formula	space group	case	theory	remark	result
pristine (0001) facet of hexagonal-phase La2O3	-	surface O atom (bonded to H and 3 La; 0.5 Å above the adsorbate-free surface's top heavy atom) beside reacted EtSH (split into C2H5S (on La) and H (on O)), coverage 0.83 per nm²	HSE06 ΔSCF on r²SCAN+rVV10 geometries	its lab check passed, but had no case like this; the substrate's O line converged slowly; other products may be lower; a little less sure, as it converged slowly	ΔBE(O 1s) vs. the substrate peak 3.00 eV
the aqueous equilibrium [WO2(C2O4)(OH)(H2O)]⁻ + C2H2O4 ⇌ [WO2(C2HO4)(C2O4)(H2O)]⁻ + H2O	-	ligand, in any protonation state: oxalate	ωB97M-V/C-PCM//B3LYP-D4 with no outer waters	not checked against measurements, and ωB97M-V/SMD's mean absolute error on binding constants is 9.3 log units	log K value for the reaction at 25 °C -1.9
Ti5Si3	P63/mcm, #193	Ge impurity, rich limits set by the pure elements or spontaneous vacancies, ignoring other compounds	RPBE on r²SCAN geometries	not checked against measurements	activation energy for interstitial diffusion at equilibrium under Ti-rich conditions, referenced to the most stable site 4.10 eV; activation energy for interstitial diffusion at equilibrium under Si-rich conditions, referenced to the most stable site 2.41 eV
an O vacancy holding one H in amorphous In-Ga-Sn oxide (In:Ga:Sn = 4:1:1)	-	mean over sites	HISS	a learned potential made the glass; not checked against measurements; in r2SCAN it would probably ionise first at some sites	lowest single-hop barrier from metal-bound H to hydroxyl, charge state +1 1.25 eV; lowest saddle-point energy relative to the initial site for one H hop between metals, q = +1 1.97 eV
Al-site-doped AlP (F-43m) with 7.6×10²⁰ Mg atoms per cm³ (3.12% of that sublattice)	-	periodic array of neutral dopants, at the undoped r2SCAN lattice, no spin-orbit coupling	TASK on r²SCAN geometries	the same calculation in HSE06 missed its lab check	hole optical mass 0.683 mₑ; unscreened plasma frequency 1.24 eV
bare anatase TiO2(101)	-	one impact of a neutral 25 eV Ar atom, incident along the normal, aimed at a point 0.1 Å from the highest Ti atom, on a line that passes 1.58 Å from O at the top and 0.10 Å from Ti 0.9 Å below the top, slab at 0 K, depths below the host's highest atom, negative above it	r²SCAN molecular dynamics	one trajectory, not a mean	Ek(slab) after 1.2 fs 0.00 eV; Ek(slab) after 7.1 fs 0.00 eV; Ek(slab) after 13 fs 0.00 eV; Ek(slab) after 18.9 fs 0.07 eV; Ek(slab) after 26.3 fs 1.69 eV; Ek(slab) after 29 fs 4.93 eV
TiO2/SiO2 superlattice (anatase structure, (001) orientation)	-	2 and 1 cation planes in turn, stress-free, space group C2/c, the ideal anatase cell's axes a ≤ b	PBEsol on r²SCAN+rVV10 geometries	not checked against measurements	average Born effective charge of Ti along the a axis 5.71 e; mean Born charge of titanium in the b direction 5.71 e; mean Ti Born charge Z* parallel to the c axis 4.60 e; average Born effective charge of Si along the a axis 3.90 e; mean Born charge of silicon in the b direction 3.90 e; mean Si Born charge Z* parallel to the c axis 4.26 e
In2O3 in the amorphous state	-	O atom (bonded to 4 In at 2.06 to 2.37 Å), defect-free, quenched sample 6	LAK on r²SCAN geometries	such values missed their lab check; a learned potential made the glass	¹⁷O quadrupolar coupling constant C_Q 1.89 MHz
amorphous In-Ga-Zn-O (In:Ga:Zn = 3:2:1)	-	O atom (bonded to 2 In and 1 Ga; to 2 In and 2 Ga without the defect; 1.77 Å from the defect) at an O vacancy (charge +2; the missing O was bonded to 1 In and 2 Ga; nearest metals In at 1.9 Å, Ga at 2.2 Å, Ga at 2.7 Å, Ga at 3.4 Å and Ga at 3.5 Å)	r²SCAN	such values missed their lab check; a learned potential made the glass; includes a lasting rearrangement of the glass	¹⁷O quadrupolar coupling constant C_Q 4.20 MHz; quadrupolar asymmetry 0.56
atomic C coadsorbed with 9.4 preadsorbed CO per nm² on Rh(211)	-	1.07 nm² cell	rev-vdW-DF2	this method missed its lab check on clean surfaces	formation energy w.r.t. CH4(g) + H2(g) 1.21 eV; change in E_ads with respect to the pristine surface (positive = less strongly bound) 0.28 eV
product complex of the gas-phase protolysis Rh(MeCp)(chd) + HBr → Rh(chd)Br + MeCpH	-	singlet; MeCpH: 1-methylcyclopentadiene, chd: 1,3-cyclohexadiene	ωB97X-D3(BJ)	-	hydrogen–carbon distance for the bond that the reaction forms 1.10 Å; Mayer bond order of the new H–C bond made by the reaction 0.94
layered hexagonal (held flat) Zn0.67Mg0.33O with uncompensated vacancies on 4.17% of the O sites	-	stress-free, one quasi-random Zn32Mg16O46 cell	LDA	not checked against measurements	unit-cell edge length a 3.381 Å; c-axis lattice parameter 4.306 Å
O vacancy plus added NH near the interface between amorphous HfO2 and the amorphous SiO2 beneath it	-	1.2 Å into the amorphous HfO2 from interface 1	HSE06	one site in one model; its depth differs with its charge; not checked against measurements	binding energy with respect to a gas-phase NH radical, positive when bound, with charge q = +1 before and after 4.17 eV
α-cristobalite SiO2(101) with 4.9 single silanols per nm²	-	band of the symmetric C-H stretch of CH3 bonded to O (3 modes per cell) at the reacting site after the step O-H* + Si(nPr)(OMe)3 → O-Si(OMe)3* + C3H8, 1.6 nm² cell	GGA-PBEsol	not checked against measurements; the product may have lower forms	surface-normal component of the infrared intensity per cell 39 km/mol
unmodified NiAl (110) surface	-	ordered monolayer of the alcohol C12H26O (R-OH → RO* + ½ H2, R = dodecyl)	optB88-vdW on rev-vdW-DF2 geometries	this kind of calculation missed its lab check	most favorable packing density by energy per molecule (3.46 or 4.33) 4.33 molecules/nm²
amorphous InZnO_x (In/Zn = 1/3)	-	17 O atoms (those within 4 Å of the defect) at an O vacancy with one H 2.5 Å away (charge -1; as H on metal; the missing O was bonded to 1 In and 3 Zn; the metals nearest to the vacant site are Zn at 1.5 Å, Zn at 1.7 Å, In at 2.1 Å, Zn at 2.1 Å and Zn at 3.1 Å)	r²SCAN	not checked against measurements; a learned potential made the glass; it may ionize in a larger cell; metals trap two of the electrons, and in HSE06 such forms are almost never as stable as charge +1; without the cell's charged background, about 0.2 eV higher per unit of positive charge	average initial-state O 1s core-level binding energy shift relative to the same atoms in the defect-free structure 0.01 eV